[r2SCAN-L] Cd2MgBeTe3Se in Cm: electron effective mass m* = 0.16 m_0
[DFT (r2SCAN)] ZnAuCsTeSe in C2/m: cell volume per atom = 32.5 Å^3/atom
[LAK] TiZrB4 in P6/mmm: electronic density of states near the Fermi level (within about 0.2 eV) = 0.130 states/eV per atom
[DFT-PBEsol] SrCaAlNbO6 in F-43m: G_H = 108.8 GPa, E_VRH = 272.3 GPa, highest Γ-point phonon frequency of the simulation cell = 864.7 cm-1, isotropic Poisson ratio (VRH) = 0.251, polycrystalline longitudinal sound velocity = 8.112 km s⁻¹, transverse sound velocity v_t of the polycrystalline aggregate = 4.676 km s⁻¹
[SCAN] PtZrGe in P-6m2 (remark: doubtful: it includes the strain energy of another functional's geometry): structural energy difference relative to the F-43m form = 163.4 meV/atom
[PET-OMAD-S (machine-learned potential)] Pt9TiHf2 in P-3m1, -0.75% biaxial strain parallel to (0001): cell volume per atom = 15.3 Å^3/atom
[hybrid DFT (HSE06)] NiCo4Sc5 in P4/mmm, uniaxial strain ε = +2.4% along [100]: calculated E_gap = 0.00 eV
[DFT-PBEsol] Cu2HgCl3I in P1: formation energy per atom = -0.49 eV atom⁻¹
[mBEEF] Cu9Pd2Li in P-3m1: cell volume per atom = 12.1 Å^3/atom
[vdW-DF2] BiCo2Zr2Sb in P-4m2, superlattice period 1 + 1: formation energy per atom = -0.45 eV atom⁻¹
[PET-MAD-S 1.6+D3(BJ) (machine-learned potential)] Ga2In2S3Se in P3m1, P = 4.5 GPa (remark: without LO-TO splitting): highest optical phonon frequency at Γ = 353 cm-1
[vdW-DF-C09] Sn3ZnO4 in Pmm2 (remark: without LO-TO splitting): highest optical phonon frequency at Γ = 542 cm-1